First-principles data

graphite (C) (P63/mmc), +1% biaxial strain in the (0001) plane, other dimensions held by rev-vdW-DF2 => strain energy 6.509 meV atom⁻¹, mean biaxial stress (tension positive) 11.89 GPa
Fe5Si3 (#193), ε_biax = -1.2% in the (0001) plane by PET-OMat-S (machine-learned potential) => strain energy 4.033 meV atom⁻¹, mean biaxial stress (tension positive) -4.779 GPa
HfTi3Si3Ge (#6), ε_biax = -0.8% in the (010) plane by PET-OMAD-S (machine-learned potential) => strain energy 1.630 meV atom⁻¹, mean biaxial stress (tension positive) -2.097 GPa
In3GaSe4 (P3m1), +0.5% uniaxial strain along [0001] by DFT-LDA => strain energy 0.070 meV atom⁻¹, uniaxial stress (+ tensile, − compressive) 0.160 GPa